LAK on r2SCAN geometries run on amorphous InGaZnO4, Zn atom (bonded to 4 O; 2.76 Å from the defect) at interstitial H (charge -1; as a hydroxyl; nearest metals Zn at 2.4 Å, In at 2.6 Å, In at 2.6 Å, Zn at 2.8 Å and In at 3.2 Å) (remark: such values missed their lab check; a learned potential made the glass; it may ionize in a larger cell; metals trap two of the electrons, and in HSE06 such forms are almost never as stable as charge +1; includes a lasting rearrangement of the glass) finished: QCC C_Q for Zn-67 = 31.4 MHz